Calculated properties

## infinite-layer CaCuO2, Bi on the Ca site (Bi_Ca), 1 of 8 replaced
PBEsol+DMFT results
largest lasting moment of a d shell in the paramagnet: 0.139 μB
largest instantaneous moment of a d shell: 0.724 μB

## SrZn2 (space group P6/mmm, hexagonal), (10-11) facet, 14.2 Å thick layer
DFT-PBEsol results
density of states within about 0.2 eV of the Fermi level: 0.860 states/eV per atom